[r²SCAN] Si substituting for Hf at the (100) twin boundary in monoclinic HfO2, substituting for Hf 3.9 Å from the boundary plane, charge 0, one solute atom per 1.10 nm² (remark: not checked against measurements): segregation energy relative to a substitutional site in bulk HfO2 (negative = favorable segregation) = -0.05 eV